compound	space group	method	bulk elastic modulus [GPa]
InAlSe2	R3m	r²SCAN	49
Ir₃Zn	#187	MACE-MPA-0 (machine-learned potential)	293
Co₂Al₃	#166	MACE-MPA-0 (machine-learned potential)	129
CoPtAl₂	#4	PBEsol	180